Cd at the Ag position (next to 6 Ag and 6 Co) in Co5Ag2Cu (P3m1, trigonal) (x_Cd = 12.5%) was studied in r2SCAN meta-GGA, where its density of electronic states g(E) within roughly 0.4 eV on either side of the Fermi level equals 0.649 states/eV per atom, its spin polarisation in the vicinity of the Fermi level equals -57.12 %, its cell spin magnetic moment equals 36.41 μ_B and its largest single-site spin moment (m_max) equals 2.058 μ_B.

Within BEEF-vdW, a neutral Mo antisite on the Ta site (next to 8 W) in Ta3W3Mo2 (P-1, triclinic) (32 atoms per supercell) is found to have a density of electronic states g(E) within roughly 0.4 eV on either side of the Fermi level of 0.504 states/eV per atom.

Within r2SCAN meta-GGA, Ti5TaIn4 (P4/mmm, tetragonal) is found to have a lattice parameter along the a axis of 2.978 angstrom, a length of lattice vector c of 21.22 angstrom, a crystallographic density D_x of 7.763 g cm⁻³, an average nearest-neighbor distance of 2.960 angstrom and a min. internuclear distance of 2.919 angstrom.

Within r2SCAN meta-GGA, In at the Zn position in Ca3ZnMnO6 (R-3c, rhombohedral) (1/4 substitution) (remark: not the ground state; doubtful: the run may have ended in a false, metastable or unconverged electronic or spin state) is found to have a calculated widest DOS gap near the Fermi level E_F of 2.525 eV and a calculated gap between the highest occupied and lowest unoccupied levels of 0.000 eV.

Ba5SeS3Te (Cm, monoclinic) was studied in PET-OMAD-S (machine-learned potential), where its volume per atom equals 35 Å³/atom.

Within HSE06 hybrid DFT, Ta at the Zr position (15-fold site) in MgZr3N (Cmcm, orthorhombic) (1/18 substitution) is found to have a ΔE_sub of 0.8 eV.

Within r2SCAN meta-GGA, N substituting for O in Sr2FeTaO6 (Fm-3m) (1 in 24) (remark: not the ground state) is found to have a lattice parameter along the a axis of 7.942 angstrom, an average of the 2 shortest interatomic distances from the doping site of 1.922 angstrom and a per-atom volume change ΔV/V_0 of -0.452 %.

Within r2SCAN meta-GGA, neutral N at an interstitial site in Ba3LaO4 (C2/m, monoclinic) (32 atoms per supercell) is found to have a displacement d_max of the most displaced host atom of 2.240 angstrom.

Within r2SCAN+rVV10, a neutral Bi vacancy in La3Sn4Bi (I4/mcm) (32-atom cell) is found to have a density of electronic states g(E) within roughly 0.4 eV on either side of the Fermi level of 0.556 states/eV per atom.

As at the Si position (site 3 of 5) in NbW4Si10 (I4/mmm, tetragonal) (x_As = 10%) was studied in LAK, where its density of electronic states g(E) within roughly 0.4 eV on either side of the Fermi level equals 0.199 states/eV per atom.

Within SevenNet-0 (machine-learned potential), Hf3NbCo2 (P4/mmm, tetragonal) (remark: doubtful: it relaxed to a cell whose proportions differ from the given one's by over 8%) is found to have a volume per atom of 17 Å³/atom.

Sb substituting for S in Na2CoS2 (Ibam) (1 in 12) was studied in SCAN+rVV10, where its density of electronic states g(E) within roughly 0.4 eV on either side of the Fermi level equals 0.241 states/eV per atom, its spin polarisation in the vicinity of the Fermi level equals -12.95 %, its cell spin magnetic moment equals 16.99 μ_B and its largest single-site spin moment (m_max) equals 2.304 μ_B.

Within HSE06 hybrid DFT, a (10-10) film of Be2Re (about 11 Å thick, with Ga for the outermost Be) is found to have a calculated energy gap of 0.0 eV.

Within r2SCAN meta-GGA, Ru7Rh (P-6m2, hexagonal) is found to have a lattice parameter along the a axis of 2.706 angstrom and a length of lattice vector c of 17.13 angstrom.

Pb substituting for Sn in TiSnTaSe6 (P3m1) (1 in 4) was studied in r2SCAN+D3(BJ), where its lattice parameter along the a axis equals 3.637 angstrom, its length of lattice vector c equals 18.49 angstrom, its average of the 6 shortest interatomic distances from the doping site equals 2.737 angstrom and its per-atom volume change ΔV/V_0 equals 0.603 %.

Within r2SCAN+SOC, Hf at the Ti position in MgTi2Nb (P4/mmm, tetragonal) (1/16 substitution) is found to have a density of electronic states g(E) within roughly 0.4 eV on either side of the Fermi level of 1.228 states/eV per atom.

a CaF2(311) slab (Fm-3m, cubic) (11.5 Å thick) was studied in HSE06 hybrid DFT, where its average nearest-neighbor distance equals 2.242 angstrom, its vertical distance between the film's topmost and bottommost nuclei equals 10.58 angstrom and its min. internuclear distance equals 2.106 angstrom.

FeGa2Se4 (I-42m, tetragonal) was studied in r2SCAN meta-GGA, where its largest single-site spin moment (m_max) equals 3.353 μ_B.

BaSnS3 (Pnma) was studied in r2SCAN meta-GGA, where its ΔE_f equals -1.4 eV per atom.

Within BEEF-vdW, a Ga4AlN2As3(11-20) slab (R3m, rhombohedral) (5.5 Å thick) (remark: doubtful: it includes the strain energy of another functional's geometry) is found to have a surface energy per unit area of 0.3 J m⁻².

Within GGA-PBEsol, Cd at the In position in Ti5In3 (P63/mcm, hexagonal) (1/12 substitution) is found to have a density of electronic states g(E) within roughly 0.4 eV on either side of the Fermi level of 1.237 states/eV per atom.

Within r2SCAN meta-GGA, TaNbCoSi2 (Imm2, orthorhombic) is found to have a bulk elastic modulus of 231 GPa.

a SiS2(010) slab (Pna21, orthorhombic) (11.6 Å thick) was studied in optB88-vdW, where its electron affinity (EA) equals 4.2 eV.

Within GGA-PBEsol, an Ag4Al3(001) slab (C2/m, monoclinic) (13.0 Å thick) is found to have an average nearest-neighbor distance of 2.685 angstrom, a vertical distance between the film's topmost and bottommost nuclei of 11.63 angstrom and a min. internuclear distance of 2.621 angstrom.

Within HSE06 hybrid DFT, an Y3Au2Zn(110) slab (P4/mmm, tetragonal) (5.0 Å thick) is found to have a density of electronic states g(E) within roughly 0.2 eV on either side of the Fermi level of 0.821 states/eV per atom.

Within HSE03, neutral H at an interstitial site in NbWMo14 (P4/mmm, tetragonal) (32 atoms per supercell) is found to have a density of electronic states g(E) within roughly 0.4 eV on either side of the Fermi level of 0.459 states/eV per atom.

Within DFT-LDA, Mg3Zn3S5Se (Cm, monoclinic) is found to have an electron effective mass m* of 0.19 m_0.

Within rVV10, a neutral Se-on-Sn antisite in SnGeSSe3 (C2/m) (24-atom cell, from the pure elements) (remark: doubtful: it relaxed to a cell whose proportions differ from the given one's by over 8%) is found to have a defect formation enthalpy ΔH_f of 1.6 eV.

a Ca2AuO2Br(11-20) slab (R-3m, rhombohedral) (9.4 Å thick) was studied in DFT-LDA, where its E_vac − E_VBM equals 4.6 eV.

A thin film exposing the (100) face of EuZnSbF (around 8 angstroms thick, outermost antimony swapped out for arsenic) was studied in GGA-PBEsol, where its average nearest-neighbor distance equals 2.437 angstrom, its thickness between the outermost atoms equals 6.102 angstrom and its minimum distance d_min from a substitution site to any atom in the rest of the slab equals 2.448 angstrom.

Within HSE06 hybrid DFT, a MgTl2Cl4(110) slab (C2/m, monoclinic) (10.8 Å thick) is found to have an electron affinity (EA) of 2.2 eV.

SrV3O7 (Pmmn, orthorhombic) was studied in WC, where its largest single-site spin moment (m_max) equals 0.959 μ_B.